First-principles data

Calculations on an O vacancy with Mg in place of Hf beside it near the interface of amorphous HfO2 on amorphous SiO2 (a-HfO2 side of interface 1, d = 0.3 Å) with HISS (remark: one site in one model; shallow levels aren't counted) yield an equilibrium trap charge state with EF at Ev of a-HfO2 of 0.00 e and a thermodynamically stable charge state for EF at the a-HfO2 CBM of -2 e.